Computed values

An isolated sheet of Bi2S2Te (R-3m) (1 layer) was studied in MACE-MPA-0+D3(BJ) (machine-learned potential), where its E_f equals -0.3 eV/atom.
Within r2SCAN, Ta2TiGe6 (C222) is found to have an E_f of -0.3 eV/atom.
CrMg2SrN4 (Pmn21) was studied in HSE06, where its E_f equals -0.6 eV/atom.
Within PET-OMAD-S (machine-learned potential), V3Ti (Cmcm) is found to have an E_f of 0.1 eV/atom.
An isolated sheet of SnGeSb4Te8 (C2/m) (1 layer) was studied in rev-vdW-DF2, where its E_f equals -0.1 eV/atom.
Within TM, Au4La (I4/mmm) (remark: doubtful: it includes the strain energy of another functional's geometry) is found to have an E_f of -0.5 eV/atom.
In2SbTe (P4/mmm) was studied in PBEsol, where its E_f equals -0.2 eV/atom.
USeTe (Pnma) was studied in PBEsol, where its E_f equals -0.8 eV/atom.
Al4Ni2TaTi (Pmm2) was studied in HSE06, where its E_f equals -0.3 eV/atom.
Within LDA, Ga2Au3Pd3Sr2 (C2/m) (remark: doubtful: it includes the strain energy of another functional's geometry) is found to have an E_f of -0.6 eV/atom.
Ni2BiSbAs2 (P21) was studied in HSE06 (remark: doubtful: it includes the strain energy of another functional's geometry), where its E_f equals -0.2 eV/atom.
Within PBEsol, Cu4Al3GaTe8 (C2) is found to have an E_f of -0.3 eV/atom.